## interstitial Cl in amorphous Ga-Zn oxide (Ga:Zn = 2:1)
HSE06 results
remark: a learned potential made the glass; not checked against measurements; a lower hop is often missed; one hop doesn't show how mobile it is
site-to-site standard deviation of the lowest single-hop migration barrier of Cl in charge state -1: 0.27 eV

## bromellite (BeO), boron–lithium defect pair (BBe–LiBe), net charge 0 e
r2SCAN results
atoms-in-molecules (AIM) charge of one oxygen atom 1.0 Å from the defect's center: -1.66 e
mean QTAIM charge q(O) of 2 atoms 2.0 Å from the centre of the defect: -1.69 e
mean QTAIM charge q(O) of 2 atoms 2.3 Å from the centre of the defect: -1.69 e
mean QTAIM charge q(Be) of 2 atoms 2.3 Å from the centre of the defect: 1.72 e
atoms-in-molecules (AIM) charge of one beryllium atom 2.4 Å from the defect's center: 1.72 e
atoms-in-molecules (AIM) charge of one oxygen atom 2.8 Å from the defect's center: -1.69 e

## diamond cubic Si [Fd-3m], S on Si's site next to interstitial F, net spin 0 μB at charge +1 and 1 μB at charge 0
DD-r²SCAN results
remark: it has rearranged away from the named sites
ΔQ (+1/0): 0.37 amu^½ Å
maximum ionic displacement between the +1 and 0 charge states: 0.02 Å

## Ga dangling bond back-bonded to three N atoms near the interface of SiO2 on the polar faces of GaN, 0.7 Å into the GaN from interface 1, the Ga face, (0001), of GaN against SiO2, total charge 0, reaction: among the atoms of Ga-H + H′2, a step that breaks Ga-O, Ga-H and H-H and forms Ga-H and H-H
HSE06 results
remark: one path at one site in one model; a more direct path may be much lower; not checked against measurements
E_TS − E_IS: 0.87 eV

## the aqueous cleavage of the Sn-O bond of Sn(OH)3-OSn(OH)3 (a cluster model of SnO2) by F⁻, 2 further explicit waters, etchant at 1 mol/L, an alternative to the lowest path found, a path on which the metal first binds the new group
ωB97M-V/SMD//B3LYP-D4 results
remark: this method missed its lab check; the metal has fewer neighbors than in many solids, so may react far more easily than its film; the metal may hold too few waters; ωB97M-V's barriers on metals are below measured ones; forms with a further bridge, which can be much lower, were left out
Δ‡G at 25 °C (greatest increase from the reactants or any preceding local minimum): 44.8 kJ/mol

## Ta(110) with 0.8 F per nm² on its terrace, etch step *Ta + *F → TaF(g) (the Ta is an adatom, and takes F from the terrace), 1.23 nm² cell
rev-vdW-DF2//r²SCAN+rVV10 results
remark: not checked against measurements; a higher saddle may lie on the way; its electronic state is in doubt
activation barrier: 0.73 eV
transition-state energy relative to the adsorbed products: 0.70 eV
overall activation barrier including product desorption (maximum energy increase from any state to a subsequent one): 6.03 eV

## reaction Ru(CH2CHCHCH2)(PhEt)* → Ru(CH2CHCHCH2)* + PhEt* on Ru(10-11), PhEt: ethylbenzene
harmonic transition-state theory on RPBE//rev-vdW-DF2 results
log10 of the reverse rate constant in s⁻¹ at 300 °C, per site at unit coverages: 6.8

## the aqueous cleavage of the Ge-Ge bond of Ge(GeH3)2(OH)-GeH3 (a cluster model of germanium) by OH⁻ with N(CH3)4⁺, 3 further explicit waters, etchant at 1 mol/L, its parts already together, direct path with no adduct
ωB97M-V/SMD//B3LYP-D4 results
remark: this method missed its lab check; no saddle was found, so a constrained structure stands in for it
electronic energy of the first transition state relative to the separated reactants (Ge-O forms and Ge-Ge breaks): 2.4 kJ/mol

## bare α-Al2O3(0001), surface Al atom (bonded to 3 O, and to Br of the adsorbate; 0.2 Å above the adsorbate-free surface's top heavy atom) beside intact adsorbed Br2, coverage 0.73 per nm²
r²SCAN ΔSCF on r²SCAN+rVV10 geometries results
remark: its lab check passed, but had no case like this
Al 2p3/2 chemical shift referenced to the substrate's own Al 2p3/2 line: 0.17 eV
Al 2p3/2 BE shift from the substrate line (initial-state part only): 0.01 eV
core-hole screening contribution to the Al 2p3/2 BE shift relative to the substrate signal: 0.16 eV

## B1 MgO, boron–fluorine defect pair (BMg–FO), charge -1, spin 1/2, about Cs symmetry, nucleus: F with 4 Mg at 1.88 to 2.18 Å, part of the defect, 2.55 Å from the atom with the most spin
HSE06 results
integrated spin magnetization in the atom's Voronoi volume: 0.013 electrons
atomic s spin population ρ_s (PAW sphere): 0.001 electrons
spin-up minus spin-down p occupation in the atom's PAW sphere: 0.005 electrons

## Ni(PF3) adsorbed on Al-terminated Ni2Al3(10-11)
rev-vdW-DF2 results
net charge of the adsorbed species by Bader analysis: -1.96 e
ΔΦ (after minus before adsorption) at one adsorbate per 1.21 nm²: 0.71 eV
wavenumber of the stiffest harmonic adsorbate mode: 811 cm-1

## wurtzite AlN [P63mc], C on N's site next to C on N's site, in its lowest form at each charge
r2SCAN results
remark: not checked against measurements
Ω_rel at q = 0: 6.2 Å^3
slope of the defect formation energy versus biaxial strain in the (001) plane (tensile positive) for charge state 0: -245 meV/%
strain derivative of the defect formation energy for uniaxial stress along [100] (tensile strain positive), charge state 0, minimum over defect orientations: -103 meV/%
strain derivative of the defect formation energy for uniaxial stress along [100] (tensile strain positive), charge state 0, maximum over defect orientations: -79 meV/%